First-principles data

Calculations on a Zr atom occupying a C lattice site (ZrC) in 4H-SiC (off-center Zr_C at the k site of the 4H polytype, +1 charge state with 1 unpaired electron, without free-carrier scattering, isotropic average) with PBEsol (partly with r²SCAN force constants) + T-matrix and Boltzmann transport (remark: the same calculation in r2SCAN missed its lab check on dopants that give free carriers; the defect's scattering is probably a little low; leaves out scattering by the defect's spin or reorientation; from a small supercell, whose images affect the defect strongly) yield a concentration of defects at which the phonon thermal conductivity at 300 K falls by 10% of 1.1e+18 per cm³ and a concentration of defects at which the phonon thermal conductivity at 300 K falls by 50% of 2.2e+19 per cm³.